Calculated properties

HSE06 + spin-orbit coupling gives electron transport in Cu2CdGeS4 [I-42m] a max. power factor/τ (T = 300 K) of 1.7 ×10¹⁰ W/(m K² s), a max. power factor/τ (T = 600 K) of 6.2 ×10¹⁰ W/(m K² s) and a max. power factor/τ (T = 900 K) of 14 ×10¹⁰ W/(m K² s).
HSE06 + spin-orbit coupling predicts that electron transport in KSn2Cl5 [I4/mcm] has a (PF/τ)_max (300 K, abs(S) ≥ 100 μV/K) of 7.7 ×10¹⁰ W/(m K² s).
r2SCAN+rVV10 gives Al2SeS2 [C2/m] (600 K) a lattice thermal conductivity of 2.0 W/m·K, a phonon thermal conductivity of the isotopically pure crystal of 2.0 W/m·K, a phonon thermal conductivity for a grain size of 100 nm of 1.8 W/m·K, a lattice thermal diffusivity of 1.1 mm²/s, an isochoric heat capacity per unit volume of 1.88 MJ/(m³ K) and a mode-heat-capacity-weighted average anharmonic linewidth as a percentage of frequency of 5.3.
r2SCAN+U+rVV10 and r2SCAN+U gives O1-NiO2 [P-3m1] a valence-band Fröhlich constant of 0.504, a binding energy E_pol of a hole polaron of 43 meV, a m* (hole polaron) of 2.9 m₀ and an effective LO phonon energy ħω_LO of 85 meV.